Calculated properties

Q: What does r²SCAN+rVV10 give for CLa₅S₄ in No. 87?
A: The magnetization M is 0.00 μB per atom.

Task: estimate the DFT (r2SCAN) result for the CuGe₃Nd₃(201̄) surface in No. 12 (remark: on (20−1), next to Nd).
Answer: dissociative chemisorption energy of CH₄ with fragments on neighbouring sites at the r²SCAN level -0.20 eV

Task: estimate the hybrid DFT (HSE06) result for LaMoO₄ in No. 15.
Answer: computed Eg 1.41 eV

Q: What does hybrid DFT (HSE06) give for pre-perovskite lead titanate in No. 87?
A: The computed direct band gap is 3.61 eV, the theoretical density is 6.80 g/cm³ and the E_compound − E_competing phases is -18 meV per atom.
Measurements on PbTiO3 (P4mm) find a density of 7.9 g/cm³ (single crystal).

Q: What does DFT (r2SCAN) give for HfMoZn4 in F-43m?
A: The theoretical density is 10.07 g/cm³, the E_compound − E_competing phases is -26 meV per atom, the E_coh is 3.18 eV atom⁻¹ and the DOS at EF is 0.41 per eV per atom.

Task: estimate the r²SCAN+rVV10 result for Au₅Pb in No. 189.
Answer: heat of formation 0.02 eV atom⁻¹

Task: estimate the DFT (r2SCAN) result for H₁₄NaO₂₄P₈Sc₃ in No. 2.
Answer: bulk modulus B0 30 GPa

Q: What does r²SCAN+rVV10 give for IrO₄₈Ru₁₁ in No. 5?
A: The heat of formation is -0.65 eV atom⁻¹.

Task: estimate the DFT (r2SCAN) result for the Co₉NdSi₄(110) surface in No. 140.
Answer: WF 3.78 eV

Q: What does optB86b-vdW give for NbSe₅ in No. 63?
A: The interlayer sliding barrier is 4.16 meV Å⁻² and the sliding energy barrier (higher value if there are two interlayer gaps) is 4.16 meV Å⁻².

Task: estimate the DFT (r2SCAN) result for Ti9GeO20 in C2/m.
Answer: cell volume per atom 10.3 Å^3/atom

Q: What does DFT (r2SCAN) give for a neutral Mn vacancy in MnPtSb in F-43m?
A: The change in total supercell magnetisation on introducing a vacancy is -5.35 μB.

Q: What does DFT (r2SCAN) give for the HoO₃Rh perovskite(110) surface?
A: The γ_surf is 2.09 J m-2.

Task: estimate the RPBE result for the (10-2) surface of Rh7In3 in P21/m (remark: on (10−2), next to Rh).
Answer: RPBE activation energy for CO₂ dissociation from the gas phase 1.152 eV and ETS for CO₂ dissociation in RPBE 1.15 eV

Task: estimate the DFT (r2SCAN) result for GdNi2Sn in P63/mmc.
Answer: magnetization M 1.81 μB per atom

Q: What does r²SCAN+rVV10 give for zinc-blende BeSe in F-43m?
A: The theoretical density is 4.28 g/cm³ and the E_coh is 4.24 eV atom⁻¹.
In the lab, BeSe (F-43m) shows a density of 4.315 g/cm³ (sphalerite) and a cohesive energy of 725 kJ/mol (heats of formation).

Task: estimate the r²SCAN+rVV10 result for Au₃Te₄Ti in No. 215.
Answer: heat of formation -0.30 eV atom⁻¹

Task: estimate the HSE06+D3 result for BiGeNaTe₃ in No. 156.
Answer: magnetization M 0.00 μB per atom

Task: estimate the r²SCAN+rVV10 result for CuPtS₂Sb in No. 62.
Answer: magnetization M 0.00 μB per atom

Task: estimate the DFT (r2SCAN) result for the Ge₄Hf₂Ti₃(111̄) surface in No. 14.
Answer: WF 4.43 eV

Q: What does DFT (r2SCAN) give for BiSe₃Y₆ in No. 11?
A: The cell volume per atom is 27.7 Å^3/atom.

Task: estimate the r²SCAN+U+rVV10 result for Ni₂O₆SbSc in No. 146.
Answer: shear modulus 92 GPa and Young's modulus (Y) 240 GPa

Q: What does hybrid DFT (HSE06) give for 8H-silicon carbide in No. 186?
A: The valence band complexity factor Nv*K* from HSE06 is 2.3, the mh* in the lightest direction (HSE06) is 1.16 mₑ, the largest principal hole effective mass (HSE06) is 1.28 mₑ, the HSE06 minimum direct VB1–VB2 splitting near the VBM is 0.00 eV, the assured valence-band Fermi surface complexity factor Nv*K* from HSE06 is 2.3 and the assured HSE06 hole DOS effective mass is 2.06 mₑ.

Q: What does r²SCAN+rVV10 give for the orthorhombic zinc monoarsenide(001) surface (against: GaAs) (remark: about 0.4 eV less on a face of like energy)?
A: The ionization potential (semilocal DFT) is 4.69 eV and the semilocal electron affinity χ = E_vac − EC is 4.09 eV.